Computed values

* Sr2AlGeAs (P21/m): PET-OMat-S (machine-learned potential) G_VRH 16.68 GPa, Hill Young's modulus EH 42.61 GPa, Hill-averaged Poisson ratio 0.278, polycrystalline P-wave velocity 3.752 km/s, vt (polycrystal) 2.082 km/s, θD from elastic constants 221.7 K